- ordered Sn0.125Ge0.125Si0.75 (space group P-42m): PBE formation energy 0.1 eV/atom